PBEsol run on LaSb2 (Cmcm) finished: lattice constant a = 4.472 Å, lattice constant b = 17.21 Å, lattice constant c = 4.424 Å, density = 7.460 g/cm³, mean distance to the nearest neighbour = 3.159 Å, shortest distance from La to its first shell of neighbours = 3.223 Å
LDA run on MnNiP (#62) finished: lattice constant a = 5.567 Å, lattice constant b = 3.430 Å, lattice constant c = 6.599 Å, density = 7.623 g/cm³, mean distance to the nearest neighbour = 2.185 Å